First-principles data

[PET-OMAD-S (machine-learned potential)] γ-Li3PO4, +3% biaxial strain parallel to (010), zero out-of-plane strain: softest optical mode frequency at q = 0 (negative if unstable) = 85.22 cm⁻¹
[PBEsol+DMFT] Au1 Mn1 S2 [P2/c, monoclinic]: calculated energy band gap = 0.0 eV
[r²SCAN] Mg1 Mn1 Se2 [P4/mmm, tetragonal], under an applied pressure of 5 GPa (remark: not the ground state): N(E) within ~0.4 eV of EF = 0.059 states/eV per atom, spin polarisation near the Fermi level = 12.75 %, largest local spin magnetic moment μ_spin = 4.570 μB, μ_orb of the most magnetic element = 0.005 μB
[PBEsol] As4 Cd1 Ge2 Zn1 [I-4, tetragonal]: calculated energy band gap = 0.0 eV
[r²SCAN] C2 Hf1 N2 Ta1 Zr2 [C2/m, monoclinic]: density ρ = 10.29 g cm⁻³, average nearest-neighbor distance ⟨dNN⟩ = 2.257 angstrom, unit-cell edge length a = 10.73 angstrom, unit-cell parameter b = 3.233 angstrom, lattice parameter c = 11.21 angstrom, conventional unit-cell parameter β = 100.0 deg
[PBEsol] Bi1 F6 In1 [R-3, rhombohedral] (remark: doubtful: it relaxed to a cell whose proportions differ from the given one's by over 8%): orientationally averaged effective hole mass (harmonic average) = 1.312 m_e, Hill shear modulus = 12.51 GPa, Hill-averaged Young's modulus = 26.26 GPa, elastic constant C11 = 22.95 GPa, elastic constant C12 = -7.90 GPa
[MACE-MPA-0 (machine-learned potential)] Nb5 W4 [I4/mmm, tetragonal]: Hill shear modulus = 71.65 GPa, Hill-averaged Young's modulus = 196.4 GPa, elastic constant C11 = 431.5 GPa, elastic constant C12 = 160.0 GPa, elastic constant C13 = 165.1 GPa, elastic constant C33 = 437.6 GPa
[r²SCAN] Ag4 Cu2 O1 S1 Sn2 Te6 [Cm, monoclinic]: formation energy per atom = -0.2 eV/atom
[r²SCAN] Ni1 Pt1 [Pmmn, orthorhombic]: V/N = 13 Å³/atom
[r²SCAN+D3(BJ)] ScOBr [C2/m]: average electron effective mass = 2.62 m_e
[LDA] Mo2 S1 Te7 V2 [P3m1, trigonal]: net magnetization = 0.1 μB/atom
[PBEsol] O8 Pb1 Sn3 [Pm, monoclinic], (001) in-plane biaxial strain of +2%: absorption edge at α = 10 μm⁻¹ = 2.248 eV, spectral reflectance at 589 nm = 20.15 %, RI at 589 nm = 2.553, k at 589 nm = 0.406, RI at 193 nm = 2.174, k at 193 nm = 0.533